According to r2SCAN, the Cu₅O₁₂P₂(120) surface (space group #2) (outermost layer a half-occupied layer of O, subsurface O, a half-occupied layer of O and CuO₂P) has a bulk CBM minus lowest unoccupied surface-state energy of 0.18 eV and a direction-averaged surface stress (tensile positive) of 0.7 N/m.